| Compound | Symmetry | Case | Theory | Remark | Result |
|---|---|---|---|---|---|
| α-aluminum(III) oxide | - | defect pair of a C-on-Al substitution and a C-on-O substitution, charge 0, spin 1/2, about C1 symmetry, nucleus: O with 1 C at 1.36 Å and 3 Al at 1.93 to 2.23 Å, 2.36 Å from the atom with the most spin | PBEsol on HSE06 geometries | - | isotropic ¹⁷O hyperfine coupling a -13.9 MHz; axial ¹⁷O hyperfine coupling b (A∥ = a + 2b) -4.95 MHz; quadrupole coupling eQVzz/h of ¹⁷O -8.19 MHz; net spin on the atom (in its Voronoi cell) 0.022 electrons |
| m-zirconium(IV) oxide | - | defect pair of an Al-on-Zr substitution and a Ge-on-Zr substitution, charge 0, spin 1/2, about C1 symmetry, nucleus: O with 1 Al at 1.88 Å and 2 Zr at 2.02 to 2.15 Å, 2.61 Å from the atom with the most spin | r²SCAN on HSE06 geometries | a lower, rearranged state exists; in a test radical the isotropic part was over 25% off the all-electron value | isotropic ¹⁷O hyperfine coupling a -3.04 MHz; axial ¹⁷O hyperfine coupling b (A∥ = a + 2b) -3.98 MHz |
| HfO2 | Pca21 | Mg on Hf's site next to a vacancy of O, charge -1, spin 1/2, on the O site with 3 Hf at a mean 2.10 Å, about C1 symmetry, nucleus: O with 3 Hf at 2.06 to 2.15 Å and 1 Mg at 2.47 Å, 4.18 Å from the atom with the most spin | DD-PBE0 on HSE06 geometries | the electron may be partly the host's own | isotropic ¹⁷O hyperfine coupling a -15.0 MHz; axial ¹⁷O hyperfine coupling b (A∥ = a + 2b) -1.73 MHz; quadrupole coupling eQVzz/h of ¹⁷O -1.23 MHz; net spin on the atom (in its Voronoi cell) 0.026 electrons |